First-principles data

1. cubic Mg1 Se4 Zn3 (P-43m, no. 215), Li_Mg, ordered structure, atoms exchanged with the bulk elements: rev-vdW-DF2 with HSE06 band edges (remark: not checked against measurements) defect formation energy with EF halfway between the VBM and CBM 0.71 eV, ground-state defect charge for EF − EV = Eg/2 -1 e
2. monoclinic Al7 In1 N8 (Cm, no. 8), Sr_Al, ordered-alloy cell, site 2a, N coordination number 4, mean distance to these N atoms 1.91 Å, with elemental reference states as the atomic chemical potentials: HSE06 (remark: not checked against measurements) defect formation energy with EF halfway between the VBM and CBM 4.25 eV, ground-state defect charge for EF − EV = Eg/2 -1 e, energy of formation for net charge +1 with the electron chemical potential at the VBM 4.94 eV, energy of formation for net charge 0 with the electron chemical potential at the VBM 5.44 eV, energy of formation for net charge -1 with the electron chemical potential at the VBM 6.53 eV
3. cubic Al1 Ga3 P4 (P-43m, no. 215), Ti_i, ordered structure, atoms exchanged with the bulk elements: rev-vdW-DF2 with HSE06 band edges (remark: a lower state may be missing; not checked against measurements) defect formation energy with EF halfway between the VBM and CBM 1.91 eV, ground-state defect charge for EF − EV = Eg/2 1 e
4. MgZnO2 (Pmc21), interstitial K, an ordered alloy, with the pure elements as reservoirs: HSE06 (remark: a lower state may be missing; not checked against measurements) defect formation energy with EF halfway between the VBM and CBM 2.59 eV, ground-state defect charge for EF − EV = Eg/2 1 e, energy of formation for net charge +1 with the electron chemical potential at the VBM 0.66 eV
5. MgAl2O4 spinel (Fd-3m, no. 227), Ar_i, Δμi = 0 for all elements, relative to the elemental phases: rev-vdW-DF2 with HSE06 band edges (remark: not converged with the cell's size; a lower state may be missing; not checked against measurements) defect formation energy with EF halfway between the VBM and CBM 8.83 eV, ground-state defect charge for EF − EV = Eg/2 0.00 e
6. orthorhombic perovskite PbZrO3 (Pbam, no. 55), Au_Pb, at the 4h position surrounded by 8 O atoms at 2.73 Å on average, optimal growth conditions for incorporation there, with Au and Pb chemical potentials of 0 and -1.39 eV referenced to the pure elements: r2SCAN with HSE06 band edges (remark: not checked against measurements) defect formation energy with EF halfway between the VBM and CBM 1.63 eV
7. stibnite Sb2S3 (Pnma, no. 62), I_S, substitutional on Wyckoff site 4c, surrounded by 3 antimony atoms at a mean 2.63 Å, atoms taken from and returned to the pure elements: r2SCAN+rVV10 with HSE06 band edges (remark: not checked against measurements) defect formation energy with EF halfway between the VBM and CBM 0.31 eV, ground-state defect charge for EF − EV = Eg/2 1 e
8. cubic S3 Se1 Zn4 (P-43m, no. 215), N_i, ordered structure, atoms exchanged with the bulk elements: rev-vdW-DF2 with HSE06 band edges (remark: a lower state may be missing; not checked against measurements) defect formation energy with EF halfway between the VBM and CBM 3.33 eV, ground-state defect charge for EF − EV = Eg/2 0.00 e
9. cubic Al3 Ga1 P4 (P-43m, no. 215), Cd_Ga, ordered structure, atoms exchanged with the bulk elements: rev-vdW-DF2 with HSE06 band edges (remark: not checked against measurements) defect formation energy with EF halfway between the VBM and CBM 1.20 eV, ground-state defect charge for EF − EV = Eg/2 -1 e
10. tetragonal Al1 Ga1 Sb2 (P-4m2, no. 115), Re_Ga, ordered structure, atoms exchanged with the bulk elements: r2SCAN+rVV10 with HSE06 band edges (remark: not checked against measurements) defect formation energy with EF halfway between the VBM and CBM 3.71 eV, ground-state defect charge for EF − EV = Eg/2 0.00 e
11. luzonite Ga3AlAs4, Be_Al, ordered structure, atoms exchanged with the bulk elements: rev-vdW-DF2 with HSE06 band edges (remark: not checked against measurements) defect formation energy with EF halfway between the VBM and CBM 0.41 eV, ground-state defect charge for EF − EV = Eg/2 -1 e
12. zinc-blende InSb, Ca_In, Δμi = 0 for all elements, relative to the elemental phases: r2SCAN+rVV10 with HSE06 band edges (remark: an unsure finite-size correction; not checked against measurements) defect formation energy with EF halfway between the VBM and CBM -0.01 eV, ground-state defect charge for EF − EV = Eg/2 -1 e